DFT results

| Formula | Case | Method | Remark | Result |
|---|---|---|---|---|
| α-quartz SiO2(0001) with 9.7 geminal silanols per nm² | reaction O-H* + SiMe3(NMe2) → O-SiMe3* + HNMe2 (first ligand exchange), cell cross-section 1.44 nm² parallel to the surface | ωB97M-V//r2SCAN+rVV10 with a CCSD(T) cluster correction | r2SCAN+rVV10 missed its lab check on barriers | activation energy with respect to the adsorbed reactant 0.29 eV; apparent barrier referenced to separated reactants -0.41 eV; reverse barrier from the adsorbed products 0.82 eV; overall reaction barrier, maximum energy rise from any state to a subsequent state, including product desorption 0.36 eV |
| Si(100)-(2×1) with Cl-Si-Si-Cl surface dimers (one Cl per dimer atom) | reaction MoO2Cl2 → MoOCl* + O* + Cl* (in which further bonds part too, opening one of the surface's Si-Si bonds, with one of its O inserted into a bond of the surface), cell footprint 1.18 nm² | r2SCAN+rVV10 | this method missed its lab check on barriers; a lower path may exist; a structure isn't fully relaxed; its electronic state is in doubt; other bonds change too; the saddle may be that of another motion | energy barrier with respect to the adsorbed state 1.41 eV; transition-state energy referenced to the reactants at infinite separation 1.10 eV; largest barrier from a minimum on the path itself 1.70 eV |